Relaxed structures from a DFT study of the reaction AlMe3 → AlMe2* + Me* (dissociative adsorption) on bare GaAs(110)

They can include metastable forms and reference structures, such as a clean host or a free molecule. Learned potentials proposed many of the starting structures, and made any amorphous part.

A slab (AlAs30C3Ga30H9), relaxed in r2SCAN+rVV10 with the first 24 atoms held:
73
Lattice="11.9803 0 0 0 11.2952 0 0 0 27.5" pbc="T T F"
As 1.997 1.584 6
As 5.99 1.583 6
As 9.984 1.584 6
As 1.997 7.231 6
As 5.99 7.231 6
As 9.984 7.231 6
Ga 0 0.397 6.671
Ga 3.993 0.396 6.671
Ga 7.987 0.396 6.671
Ga 0 6.044 6.671
Ga 3.993 6.044 6.671
Ga 7.987 6.044 6.671
Ga 1.996 2.787 8.159
Ga 5.99 2.787 8.159
Ga 9.984 2.787 8.159
As 0 4.211 8.239
As 3.993 4.21 8.239
As 7.987 4.21 8.239
Ga 1.997 8.434 8.158
Ga 5.99 8.434 8.159
Ga 9.984 8.434 8.158
As 0 9.858 8.238
As 3.993 9.858 8.238
As 7.987 9.858 8.238
As 1.992 1.432 10.233
As 5.99 1.423 10.229
As 9.988 1.432 10.233
Ga 0 5.639 10.24
Ga 3.992 5.654 10.225
Ga 7.988 5.655 10.224
As 1.993 7.079 10.233
As 5.99 7.085 10.23
As 9.988 7.079 10.233
Ga 0 11.286 10.237
Ga 3.985 11.293 10.232
Ga 7.996 11.292 10.232
As 0 4.211 12.245
As 3.988 4.242 12.214
As 7.993 4.242 12.213
As 0 9.84 12.224
As 3.99 9.838 12.213
As 7.99 9.838 12.213
Ga 2.008 2.798 12.297
Ga 5.991 2.835 12.251
Ga 9.972 2.798 12.296
Ga 1.994 8.407 12.324
Ga 5.99 8.412 12.321
Ga 9.986 8.406 12.325
Ga 3.916 0.348 13.791
Ga 8.065 0.347 13.791
Ga 0.001 0.381 13.779
Ga 0 6.043 13.826
Ga 3.993 5.971 13.939
Ga 7.987 5.967 13.945
As 5.991 1.478 14.346
As 1.979 1.59 14.471
As 10.002 1.589 14.471
As 1.991 7.23 14.488
As 5.99 7.249 14.457
As 9.989 7.229 14.489
H 4.28 4.13 14.998
H 7.672 4.138 14.982
C 4.374 4.191 16.096
C 7.609 4.196 16.083
H 4.574 5.218 16.419
H 7.414 5.219 16.419
Al 5.993 3.07 16.465
H 3.415 3.869 16.504
H 8.575 3.867 16.467
H 5.121 1.174 17.978
H 6.884 1.175 17.969
C 6.002 1.823 17.973
H 6.007 2.361 18.926

A slab (AlAs30C3Ga30H9), relaxed in r2SCAN+rVV10 with the first 24 atoms held:
73
Lattice="11.9803 0 0 0 11.2952 0 0 0 27.5" pbc="T T F"
As 1.997 1.584 6
As 5.99 1.583 6
As 9.984 1.584 6
As 1.997 7.231 6
As 5.99 7.231 6
As 9.984 7.231 6
Ga 0 0.397 6.671
Ga 3.993 0.396 6.671
Ga 7.987 0.396 6.671
Ga 0 6.044 6.671
Ga 3.993 6.044 6.671
Ga 7.987 6.044 6.671
Ga 1.996 2.787 8.159
Ga 5.99 2.787 8.159
Ga 9.984 2.787 8.159
As 0 4.211 8.239
As 3.993 4.21 8.239
As 7.987 4.21 8.239
Ga 1.997 8.434 8.158
Ga 5.99 8.434 8.159
Ga 9.984 8.434 8.158
As 0 9.858 8.238
As 3.993 9.858 8.238
As 7.987 9.858 8.238
Ga 3.977 0.013 10.219
Ga 8 -0.001 10.227
As 1.988 1.444 10.238
As 5.991 1.423 10.226
As 9.987 1.437 10.233
Ga -0.001 5.632 10.244
Ga 3.997 5.642 10.243
Ga 7.992 5.644 10.236
As 1.994 7.069 10.229
As 5.992 7.076 10.224
As 9.991 7.07 10.228
Ga 11.977 11.29 10.235
Ga 6.03 2.865 12.221
As 8.001 4.294 12.249
As 3.988 9.84 12.179
As 8.001 9.806 12.184
As 11.96 9.835 12.214
Ga 2.001 2.808 12.306
Ga 9.949 2.816 12.286
As 3.999 4.238 12.272
As 11.973 4.216 12.261
Ga 1.984 8.425 12.296
Ga 5.986 8.408 12.307
Ga 9.983 8.36 12.338
Ga 3.88 0.32 13.773
Ga 8.108 0.292 13.765
Ga 0.01 0.365 13.774
Ga 4.016 6.108 13.84
Ga 11.961 6.062 13.838
Ga 7.973 5.827 14.2
As 6.006 1.403 14.265
As 1.976 1.585 14.481
As 10.007 1.572 14.454
As 9.971 7.226 14.505
As 1.987 7.257 14.466
As 6.001 7.304 14.452
H 6.586 4.243 15.105
H 8.271 3.626 15.589
C 7.523 4.416 15.645
H 3.983 3.999 15.739
Al 6.144 2.761 16.399
H 7.41 4.904 16.612
C 4.439 3.683 16.686
H 3.694 3.053 17.18
H 4.568 4.579 17.302
H 8.132 1.456 17.373
C 7.158 1.785 17.744
H 6.617 0.894 18.075
H 7.337 2.4 18.631

A slab (AlAs30C3Ga30H9), relaxed in r2SCAN+rVV10 with the first 24 atoms held:
73
Lattice="11.9803 0 0 0 11.2952 0 0 0 27.5" pbc="T T F"
As 1.997 1.584 6
As 5.99 1.583 6
As 9.984 1.584 6
As 1.997 7.231 6
As 5.99 7.231 6
As 9.984 7.231 6
Ga 0 0.397 6.671
Ga 3.993 0.396 6.671
Ga 7.987 0.396 6.671
Ga 0 6.044 6.671
Ga 3.993 6.044 6.671
Ga 7.987 6.044 6.671
Ga 1.996 2.787 8.159
Ga 5.99 2.787 8.159
Ga 9.984 2.787 8.159
As 0 4.211 8.239
As 3.993 4.21 8.239
As 7.987 4.21 8.239
Ga 1.997 8.434 8.158
Ga 5.99 8.434 8.159
Ga 9.984 8.434 8.158
As 0 9.858 8.238
As 3.993 9.858 8.238
As 7.987 9.858 8.238
Ga 4.001 0.014 10.219
Ga 11.973 0.009 10.224
As 1.995 1.435 10.233
As 5.996 1.439 10.23
As 9.975 1.435 10.228
Ga 7.982 5.635 10.24
Ga 11.976 5.638 10.241
As 2.001 7.065 10.224
As 5.989 7.07 10.225
As 9.98 7.069 10.229
Ga 7.987 11.292 10.229
Ga 4.001 5.629 10.256
As 7.972 4.213 12.248
As 11.972 4.182 12.228
Ga 2.033 8.52 12.208
As 7.988 9.848 12.21
As 4.041 9.877 12.209
As 11.972 9.858 12.206
Ga 2.018 2.785 12.31
Ga 5.967 2.791 12.304
Ga 9.965 2.78 12.303
As 3.989 4.233 12.258
Ga 6.003 8.403 12.301
Ga 9.981 8.425 12.294
Ga 4.002 0.395 13.794
Ga 7.994 0.376 13.782
Ga 11.968 0.382 13.781
Ga 11.905 6.01 13.788
Ga 7.945 6.06 13.813
Ga 4.017 5.815 14.113
As 1.952 7.227 14.276
As 1.987 1.55 14.458
As 6.005 1.566 14.459
As 9.98 1.571 14.462
As 9.955 7.238 14.466
As 5.967 7.264 14.453
H 4.985 4.227 15.546
H 3.322 3.733 15.807
C 4.002 4.585 15.87
H 0.747 4.367 16.098
Al 2.589 6.145 16.473
H 4.212 4.808 16.93
C 1.011 5.07 16.898
H 0.139 5.702 17.093
H 4.362 7.854 17.207
C 3.477 7.403 17.663
H 1.172 4.461 17.795
H 2.801 8.218 17.938
H 3.799 6.923 18.593

A slab (AlAs30C3Ga30H9), relaxed in r2SCAN+rVV10 with the first 24 atoms held:
73
Lattice="11.9803 0 0 0 11.2952 0 0 0 27.5" pbc="T T F"
As 1.997 1.584 6
As 5.99 1.583 6.001
As 9.984 1.584 6
As 1.997 7.231 6
As 5.99 7.231 6
As 9.984 7.231 6
Ga 0 0.397 6.671
Ga 3.993 0.396 6.671
Ga 7.987 0.396 6.671
Ga 0 6.044 6.671
Ga 3.993 6.044 6.671
Ga 7.987 6.044 6.671
Ga 1.996 2.787 8.159
Ga 5.99 2.787 8.159
Ga 9.984 2.787 8.159
As 0 4.211 8.239
As 3.993 4.21 8.238
As 7.987 4.21 8.238
Ga 1.997 8.434 8.158
Ga 5.99 8.434 8.159
Ga 9.984 8.434 8.158
As 0 9.858 8.238
As 3.994 9.858 8.238
As 7.987 9.858 8.238
As 1.998 1.428 10.224
As 5.997 1.422 10.228
As 9.981 1.421 10.229
Ga 4.006 5.646 10.226
Ga 7.984 5.642 10.235
Ga 11.964 5.661 10.22
As 1.998 7.071 10.226
As 5.994 7.084 10.233
As 9.975 7.092 10.238
Ga 0.003 11.289 10.243
Ga 3.999 11.291 10.236
Ga 7.986 11.278 10.243
As 4.008 4.158 12.184
As 7.967 4.187 12.213
As 11.974 4.192 12.179
Ga 2.036 8.514 12.221
As 4.008 9.942 12.249
Ga 5.99 2.712 12.338
Ga 1.993 2.76 12.307
Ga 9.971 2.777 12.296
Ga 5.955 8.464 12.286
Ga 9.988 8.456 12.306
As 0.005 9.886 12.272
As 7.98 9.864 12.261
Ga 7.968 0.415 13.838
Ga 0.023 0.461 13.841
Ga 4.115 5.939 13.765
Ga 7.996 6.012 13.773
Ga 11.865 5.966 13.773
Ga 3.98 0.179 14.202
As 2.012 7.049 14.263
As 5.978 1.579 14.505
As 9.974 1.609 14.466
As 2.009 1.657 14.453
As 6.013 7.219 14.454
As 9.962 7.232 14.48
H 2.592 9.891 15.109
H 4.278 9.271 15.587
C 3.532 10.063 15.645
H 11.968 9.647 15.736
Al 2.144 8.404 16.396
H 3.422 10.547 16.614
C 0.447 9.337 16.684
H 11.68 8.72 17.19
H 0.588 10.239 17.288
H 4.131 7.095 17.37
C 3.16 7.43 17.743
H 2.616 6.542 18.079
H 3.344 8.048 18.627

A slab (AlAs30C3Ga30H9), relaxed in r2SCAN+rVV10 with the first 24 atoms held:
73
Lattice="11.9803 0 0 0 11.2952 0 0 0 27.5" pbc="T T F"
As 1.997 1.584 6
As 5.99 1.583 6
As 9.984 1.584 6
As 1.997 7.231 6
As 5.99 7.231 6
As 9.984 7.231 6
Ga 0 0.397 6.671
Ga 3.993 0.396 6.671
Ga 7.987 0.396 6.671
Ga 0 6.044 6.671
Ga 3.993 6.044 6.671
Ga 7.987 6.044 6.671
Ga 1.996 2.787 8.159
Ga 5.99 2.787 8.159
Ga 9.984 2.787 8.159
As 0 4.211 8.239
As 3.993 4.21 8.239
As 7.987 4.21 8.239
Ga 1.997 8.434 8.158
Ga 5.99 8.434 8.159
Ga 9.984 8.434 8.158
As 0 9.858 8.238
As 3.993 9.858 8.238
As 7.987 9.858 8.238
Ga 0.001 0.019 10.221
As 2.023 1.417 10.219
As 5.989 1.445 10.247
As 9.959 1.42 10.216
Ga 0.007 5.656 10.206
Ga 7.973 5.652 10.237
As 2.005 7.078 10.229
As 5.983 7.082 10.231
As 9.982 7.074 10.227
Ga 4.009 11.276 10.24
Ga 7.971 11.282 10.238
Ga 4.001 5.63 10.269
As 0.018 4.064 12.083
As 3.997 9.838 12.246
As 7.973 9.843 12.236
As 0.003 9.909 12.22
Ga 2.102 2.771 12.281
Ga 5.944 2.832 12.313
Ga 9.935 2.764 12.281
As 7.977 4.245 12.252
As 3.993 4.313 12.313
Ga 5.984 8.385 12.33
Ga 1.968 8.462 12.272
Ga 10.009 8.483 12.25
Ga 0.016 5.847 13.601
Ga 3.998 0.395 13.795
Ga 7.984 0.401 13.781
Ga 11.978 0.413 13.843
Ga 7.893 6.039 13.886
As 1.926 7.105 14.316
As 10.079 7.107 14.325
As 2.012 1.604 14.449
Ga 4.069 5.674 14.405
As 5.994 1.582 14.453
As 9.964 1.618 14.452
As 5.961 7.285 14.513
H 11.108 10.187 15.549
H 0.914 10.279 15.742
Al 0.093 7.863 15.938
H 2.993 4.064 16.09
C 3.923 4.633 16.066
C 11.973 9.819 16.114
H 4.762 3.941 16.155
H 3.942 5.325 16.91
H 0.017 5.565 17.117
H 11.838 10.166 17.143
C 0.026 6.612 17.433
H 11.116 6.776 18.046
H 0.899 6.744 18.081

A slab (AlAs30C3Ga30H9), relaxed in r2SCAN+rVV10 with the first 24 atoms held:
73
Lattice="11.9803 0 0 0 11.2952 0 0 0 27.5" pbc="T T F"
As 1.997 1.584 6
As 5.99 1.583 6
As 9.984 1.584 6
As 1.997 7.231 6
As 5.99 7.231 6
As 9.984 7.231 6
Ga 0 0.397 6.671
Ga 3.993 0.396 6.671
Ga 7.987 0.396 6.671
Ga 0 6.044 6.671
Ga 3.993 6.044 6.671
Ga 7.987 6.044 6.671
Ga 1.996 2.787 8.159
Ga 5.99 2.787 8.159
Ga 9.984 2.787 8.159
As 0 4.211 8.239
As 3.993 4.21 8.239
As 7.987 4.21 8.239
Ga 1.997 8.434 8.158
Ga 5.99 8.434 8.159
Ga 9.984 8.434 8.158
As 0 9.858 8.238
As 3.993 9.858 8.238
As 7.987 9.858 8.238
Ga 3.998 0.009 10.225
Ga 7.986 0 10.231
Ga 11.977 0.016 10.221
As 1.998 1.444 10.241
As 5.994 1.438 10.232
As 9.979 1.441 10.232
Ga 7.979 5.635 10.239
Ga 11.972 5.635 10.239
As 2.004 7.044 10.197
As 5.988 7.069 10.223
As 9.979 7.069 10.23
Ga 4.01 5.615 10.267
As 0.012 4.203 12.244
As 7.972 4.208 12.24
Ga 2.01 8.464 12.182
As 7.967 9.846 12.21
As 4.019 9.851 12.205
As 11.973 9.855 12.197
Ga 2.051 2.801 12.32
Ga 5.953 2.797 12.302
Ga 9.975 2.796 12.305
As 4.003 4.272 12.297
Ga 5.988 8.379 12.312
Ga 9.97 8.441 12.283
Ga 4.007 0.374 13.794
Ga 7.985 0.378 13.776
Ga 11.966 0.383 13.777
Ga 7.944 6.05 13.803
Ga 11.856 6.044 13.79
As 2.03 7.071 14.22
Ga 4.151 5.652 14.347
As 1.993 1.541 14.459
As 5.998 1.565 14.455
As 9.977 1.572 14.453
As 5.998 7.256 14.47
As 9.927 7.259 14.469
H 4.447 9.623 15.629
H 11.362 9.695 15.599
Al 1.908 9.029 15.666
H 3.009 4.055 16.011
C 3.936 4.629 16.016
H 4.772 3.939 16.144
C 0.203 9.709 16.322
C 3.617 9.682 16.34
H 0.298 10.717 16.736
H 3.549 10.699 16.734
H 3.923 5.326 16.857
H 11.842 9.057 17.136
H 3.926 9.037 17.173

A slab (AlAs30C3Ga30H9), relaxed in r2SCAN+rVV10 with the first 24 atoms held:
73
Lattice="11.9803 0 0 0 11.2952 0 0 0 27.5" pbc="T T F"
As 1.997 1.584 6
As 5.99 1.583 6
As 9.984 1.584 6
As 1.997 7.231 6
As 5.99 7.231 6
As 9.984 7.231 6
Ga 0 0.397 6.671
Ga 3.993 0.396 6.671
Ga 7.987 0.396 6.671
Ga 0 6.044 6.671
Ga 3.993 6.044 6.671
Ga 7.987 6.044 6.671
Ga 1.996 2.787 8.159
Ga 5.99 2.787 8.159
Ga 9.984 2.787 8.159
As 0 4.211 8.239
As 3.993 4.21 8.239
As 7.987 4.21 8.239
Ga 1.997 8.434 8.158
Ga 5.99 8.434 8.159
Ga 9.984 8.434 8.158
As 0 9.858 8.238
As 3.993 9.858 8.238
As 7.987 9.858 8.238
Ga 3.998 0.008 10.226
Ga 7.986 0 10.231
Ga 11.978 0.016 10.221
As 1.998 1.444 10.241
As 5.994 1.438 10.232
As 9.979 1.441 10.232
Ga 7.979 5.636 10.239
Ga 11.972 5.636 10.239
As 2.004 7.045 10.198
As 5.988 7.069 10.223
As 9.979 7.069 10.229
Ga 4.01 5.615 10.267
As 0.012 4.204 12.243
As 7.973 4.209 12.24
Ga 2.01 8.462 12.186
As 7.968 9.845 12.209
As 4.018 9.851 12.208
As 11.974 9.854 12.199
Ga 2.05 2.802 12.32
Ga 5.954 2.798 12.301
Ga 9.976 2.797 12.304
As 4.002 4.272 12.296
Ga 5.988 8.379 12.312
Ga 9.97 8.441 12.282
Ga 4.008 0.376 13.795
Ga 7.986 0.378 13.774
Ga 11.965 0.385 13.775
Ga 11.857 6.044 13.791
Ga 7.944 6.05 13.804
As 2.031 7.069 14.224
Ga 4.152 5.649 14.348
As 1.992 1.542 14.458
As 6 1.566 14.454
As 9.977 1.573 14.453
As 5.998 7.256 14.471
As 9.928 7.259 14.469
H 4.441 9.63 15.617
H 11.358 9.689 15.619
Al 1.906 9.027 15.67
H 3.011 4.045 16.004
C 3.939 4.619 16.013
H 4.775 3.928 16.135
C 0.203 9.698 16.338
C 3.614 9.695 16.332
H 3.54 10.719 16.707
H 0.301 10.703 16.759
H 3.926 5.31 16.858
H 11.85 9.039 17.149
H 3.931 9.067 17.174

A slab (AlAs30C3Ga30H9), relaxed in r2SCAN+rVV10 with the first 24 atoms held:
73
Lattice="11.9803 0 0 0 11.2952 0 0 0 27.5" pbc="T T F"
As 1.997 1.584 6
As 5.99 1.583 6.001
As 9.984 1.584 6
As 1.997 7.231 6
As 5.99 7.231 6
As 9.984 7.231 6
Ga 0 0.397 6.671
Ga 3.993 0.396 6.671
Ga 7.987 0.396 6.671
Ga 0 6.044 6.671
Ga 3.993 6.044 6.671
Ga 7.987 6.044 6.671
Ga 1.996 2.787 8.159
Ga 5.99 2.787 8.159
Ga 9.984 2.787 8.159
As 0 4.211 8.239
As 3.993 4.21 8.238
As 7.987 4.21 8.238
Ga 1.997 8.434 8.158
Ga 5.99 8.434 8.159
Ga 9.984 8.434 8.158
As 0 9.858 8.238
As 3.994 9.858 8.238
As 7.987 9.858 8.238
Ga 0.001 0.019 10.222
As 2.023 1.417 10.219
As 5.989 1.445 10.247
As 9.96 1.42 10.216
Ga 0.007 5.656 10.206
Ga 7.973 5.651 10.237
As 2.005 7.077 10.228
As 5.984 7.081 10.23
As 9.982 7.073 10.227
Ga 4.009 11.275 10.24
Ga 7.972 11.282 10.237
Ga 4.001 5.63 10.268
As 0.018 4.064 12.084
As 3.998 9.837 12.246
As 7.974 9.843 12.235
As 0.004 9.908 12.22
Ga 2.102 2.771 12.28
Ga 5.946 2.832 12.312
Ga 9.934 2.764 12.283
As 7.977 4.245 12.253
As 3.994 4.312 12.312
Ga 5.985 8.385 12.329
Ga 1.969 8.46 12.271
Ga 10.009 8.483 12.251
Ga 0.017 5.848 13.602
Ga 3.998 0.396 13.795
Ga 7.984 0.4 13.781
Ga 11.978 0.411 13.846
Ga 7.894 6.04 13.887
As 1.929 7.104 14.316
As 10.079 7.108 14.326
As 2.012 1.604 14.448
Ga 4.072 5.673 14.404
As 5.994 1.583 14.453
As 9.963 1.616 14.454
As 5.962 7.286 14.513
H 11.097 10.182 15.575
H 0.91 10.261 15.694
Al 0.095 7.858 15.937
H 3.028 4.021 16.07
C 3.93 4.634 16.067
C 0 9.814 16.111
H 4.798 3.983 16.182
H 3.894 5.331 16.906
H 0.027 5.554 17.096
H 11.893 10.173 17.14
C 0.031 6.597 17.424
H 11.121 6.75 18.04
H 0.905 6.725 18.071
